Calculations on Sn5Ni2K6As7 (space group P3m1, #156) with r²SCAN yield a formation energy of -0.4 eV/atom.

Calculations on OsNbB (space group Pmma, #51) with r²SCAN yield a formation energy of -0.6 eV/atom.

With r²SCAN, we obtain for Fe2BaOSe2 (space group Pmmn, #59) a formation energy of -1.4 eV/atom.

Calculations on Bi3Mg2BaCs3 (space group Pmmn, #59) with r²SCAN+rVV10 yield a formation energy of -0.7 eV/atom.

With PBEsol, we obtain for FeAg2Ba2O2Se2 (space group I4/mmm, #139) a formation energy of -1.3 eV/atom.

Calculations on Nb2ZrHfGe (space group I4/mmm, #139) with r²SCAN yield a formation energy of -0.3 eV/atom.

With PBEsol, we obtain for Li3CuMo2O8 (space group R-3m) a formation energy of -1.9 eV/atom.

With r²SCAN, we obtain for smithsonite (ZnCO3) (space group R-3c) a formation energy of -1.6 eV/atom. Measurements on it find a formation enthalpy of -194.2 kcal/mol (precipitated).

With r²SCAN, we obtain for PdCoF6 (space group R-3, #148) a formation energy of -1.8 eV/atom.

Calculations on RbInSnI6 (space group Imma) with r²SCAN+rVV10 yield a formation energy of -0.7 eV/atom.

With r²SCAN, we obtain for calcium silicon nitride (space group Pbca, #61) a formation energy of -1.4 eV/atom.

Calculations on MnSrO2 (space group P63mc, #186) with r²SCAN+U yield a formation energy of -2.4 eV/atom.